First-principles data

r²SCAN+rVV10 gives pyrite-type MgSe2 in Pa-3 a density of 4.53 g/cm³, an energy above competing phases of -22 meV/atom and a cohesive energy of 3.41 eV/atom.
r2SCAN meta-GGA gives ZnRu2O6 in P321 a density of 6.58 g/cm³, an energy above competing phases of 45 meV/atom, a cohesive energy of 4.61 eV/atom and a states at Fermi level of 0.10 per eV per atom.
r2SCAN meta-GGA gives Cr₄Al in I4/m a density of 5.91 g/cm³, an energy above competing phases of -21 meV/atom and a cohesive energy of 3.62 eV/atom.
r2SCAN meta-GGA gives HfIrZn in Cmcm a density of 14.43 g/cm³, an energy above competing phases of -95 meV/atom, a cohesive energy of 5.81 eV/atom and a states at Fermi level of 0.34 per eV per atom.
In experiments on HoFeO3 (Pnma), the density is 7.96 g/cm³ (orthorhombic perovskite). r2SCAN meta-GGA gives HoFeO₃ perovskite a density of 8.06 g/cm³ and an energy above competing phases of -4 meV/atom.
r²SCAN+rVV10 gives CsBaF₃ in R3c a density of 4.50 g/cm³, an energy above competing phases of 72 meV/atom and a cohesive energy of 4.76 eV/atom.
r²SCAN+rVV10 predicts that In₃GaBi₄ in P4̄3m has a density of 8.02 g/cm³, an energy above competing phases of 85 meV/atom, a cohesive energy of 2.59 eV/atom and a states at Fermi level of 0.55 per eV per atom.
Measurements on MgTi2O4 (spinel, Fd-3m) find a density of 4.05 g/cm³ (pycnometry). r2SCAN meta-GGA gives low-temperature tetragonal MgTi₂O₄ a density of 4.01 g/cm³, an energy above competing phases of 17 meV/atom and a cohesive energy of 6.31 eV/atom.
r2SCAN meta-GGA gives LiC₃O₃N₃H₃Cl in R3m a density of 1.74 g/cm³, an energy above competing phases of -5 meV/atom and a cohesive energy of 4.87 eV/atom.
r2SCAN meta-GGA gives Ba₅Ru₂O₁₀ in P6₃/mmc a density of 6.31 g/cm³, an energy above competing phases of 9 meV/atom and a cohesive energy of 5.36 eV/atom.
r2SCAN meta-GGA gives TiMnFe₄ in P3m1 a density of 7.05 g/cm³, an energy above competing phases of 101 meV/atom, a cohesive energy of 4.45 eV/atom and a states at Fermi level of 0.84 per eV per atom.
rev-vdW-DF2 gives BiTeSe₄ in P2/m a density of 6.55 g/cm³, an energy above competing phases of 88 meV/atom and a states at Fermi level of 0.49 per eV per atom.
r2SCAN meta-GGA predicts that CuTaO₃ in R3̄c has a density of 8.83 g/cm³, an energy above competing phases of 80 meV/atom and a cohesive energy of 6.28 eV/atom.
r2SCAN meta-GGA predicts that Fe₂Ge in P3̄m1 has a density of 8.29 g/cm³, an energy above competing phases of 107 meV/atom, a cohesive energy of 4.36 eV/atom and a states at Fermi level of 0.60 per eV per atom.
r²SCAN+rVV10 gives MgHg₄Te₅ in I4̄m2 a density of 7.06 g/cm³, an energy above competing phases of 7 meV/atom and a cohesive energy of 2.06 eV/atom.
r2SCAN meta-GGA gives Ca4Al6O12S in I-43m a density of 2.47 g/cm³, an energy above competing phases of 11 meV/atom and a cohesive energy of 6.15 eV/atom.